Calculated properties

Formula, Case, Theory, Remark, C_Q(⁷¹Ga) [MHz]
amorphous InGaZnO4, "Ga atom (bonded to 4 O and 1 H; to 4 O without the defect; 1.71 Å from the defect) at interstitial H (charge -1; as H on metal; nearest metals Zn at 1.7 Å, Ga at 1.7 Å, Zn at 2.7 Å, Ga at 3.2 Å and Ga at 3.2 Å)", HSE06 on r2SCAN geometries, such values missed their lab check; a learned potential made the glass; usually not the lowest form at this charge, 18.4
amorphous-phase Ga2O3, "Ga atom (bonded to 5 O; 2.81 Å from the defect) at interstitial H (charge -1; as H on metal; nearest metals Ga at 1.6 Å, Ga at 1.9 Å, Ga at 2.8 Å, Ga at 2.9 Å and Ga at 2.9 Å)", LAK on r2SCAN geometries, such values missed their lab check; a learned potential made the glass; usually not the lowest form at this charge, 12.4
In-Ga-O in the amorphous phase (In:Ga at. ratio 1:1), "Ga atom (bonded to 4 O; 2.70 Å from the defect) at an O vacancy (charge +2; the missing O was bonded to 1 In and 2 Ga; nearest metals In at 2.1 Å, Ga at 2.2 Å, Ga at 2.3 Å, Ga at 2.7 Å and Ga at 3.2 Å)", LAK on r2SCAN geometries, such values missed their lab check; a learned potential made the glass; includes a lasting rearrangement of the glass, 20.2